Computed values

Calculations on the $\mathrm{Ti_{Ta}}$ defect (site 1 of 2) in NbTaAsP (Pc, monoclinic) (sublattice concentration 1/8) with DFT (PBEsol) (remark: doubtful) yield a ΔE$_{sub}$ of -0.50 eV.

With HSE06 hybrid DFT, we obtain for a (0 1 0) slab of AlCu$_4$WTi$_2$ (P2$_1$/m, monoclinic) (8.4 Å slab) (remark: doubtful: it includes the strain energy of another functional's geometry) a surface energy σ of 1.99 J/m².